Simulation summary

Crystal, Space group, Case, Functional, Result, lab value
Pb3Ti2SnO9, Cm, -, HSEsol, "calculated direct gap Eg,dir 3.770 eV", -
TiO2, P63/mmc, at 4 GPa, PBEsol, lowest ω_opt(Γ) (< 0 if imaginary) -104.1 cm⁻¹; ⟨ε∞⟩ 3.180; mean long-wavelength refractive index 1.783; signed birefringence (nε − nω) 0.007, "TiO2 (phase not stated) at ambient pressure: refractive index 2.584 (single crystal); TiO2 (rutile, P42/mnm) at ambient pressure: electronic permittivity 7.3 (square of refractive index), size of the birefringence 0.287 (at 589 nm)"